{"compound": "Ge3Se4(0001)", "space_group": "R-3m", "method": "r2SCAN+rVV10", "surface energy [J/m2]": 0.18}
{"compound": "Zr2HgIn3(130)", "space_group": "Cmmm", "method": "r2SCAN", "surface energy [J/m2]": 1.21}
{"compound": "Sm3Rh2Ge3(041)", "space_group": "Cmcm", "method": "r2SCAN", "surface energy [J/m2]": 1.10}
{"compound": "MnCoAl5", "space_group": "P4/mmm", "system": "(102) surface", "method": "r2SCAN", "surface energy [J/m2]": 1.52}
{"compound": "Mg8MnIn7F40(40-1)", "space_group": "C2", "method": "r2SCAN", "surface energy [J/m2]": 0.63}
{"compound": "FeCo3Ga2(001)", "space_group": "P4/mmm", "method": "r2SCAN", "surface energy [J/m2]": 2.24}
{"compound": "MgZrGa2(311)", "space_group": "P4/mmm", "method": "r2SCAN", "surface energy [J/m2]": 1.33}
{"compound": "Hg8Cd3FeTe12", "space_group": "P1", "system": "(100) surface", "method": "r2SCAN+rVV10", "surface energy [J/m2]": 0.34}
{"compound": "Rb2Zn2O3(31-2)", "space_group": "C2/m", "method": "r2SCAN", "surface energy [J/m2]": 0.45}
{"compound": "orthorhombic MgGeN2(120)", "space_group": "Pna21", "method": "PBEsol", "surface energy [J/m2]": 1.86}
{"compound": "Sr4Ir6O19(310)", "space_group": "I23", "method": "PBEsol", "surface energy [J/m2]": 1.14}
{"compound": "froodite (PdBi2)", "system": "(401)-oriented surface", "method": "r2SCAN", "surface energy [J/m2]": 0.40}
{"compound": "EuH2(201)", "space_group": "Pnma", "method": "r2SCAN", "surface energy [J/m2]": 0.79}
{"compound": "IrZn4(101)", "space_group": "I4/m", "method": "r2SCAN", "surface energy [J/m2]": 1.28}
{"compound": "Ag8Hg4NiGe3O16(-111)", "space_group": "P1", "method": "r2SCAN", "surface energy [J/m2]": 0.53}
{"compound": "YNiSb", "space_group": "F-43m", "system": "(331) surface, no spin", "method": "r2SCAN+rVV10", "remark": "may be polar", "surface energy [J/m2]": 1.73}
{"compound": "Hg2In2Te(01-12)", "space_group": "R-3m", "method": "r2SCAN+rVV10", "surface energy [J/m2]": 0.49}
{"compound": "Tl2HgSiSe4", "space_group": "I-42m", "system": "(110) surface", "method": "r2SCAN+rVV10", "surface energy [J/m2]": 0.27}
{"compound": "Ca2Mn3O8(110)", "space_group": "C2/m", "method": "r2SCAN+U", "surface energy [J/m2]": 1.20}
{"compound": "In3AsSe6(001)", "space_group": "Pm", "method": "r2SCAN+rVV10", "surface energy [J/m2]": 0.16}
{"compound": "Y17Bi6SbO36(001)", "space_group": "P1", "method": "r2SCAN", "remark": "may be polar", "surface energy [J/m2]": 1.07}
{"compound": "Zr4Ti3(12-31)", "space_group": "P63/m", "method": "r2SCAN", "surface energy [J/m2]": 1.85}
{"compound": "ordered Nd2Zr1.5Ti0.5O7(21-31)", "space_group": "R-3m", "method": "r2SCAN", "surface energy [J/m2]": 1.24}
{"compound": "SrBiO3(10-1)", "space_group": "P21/c", "method": "r2SCAN", "surface energy [J/m2]": 0.73}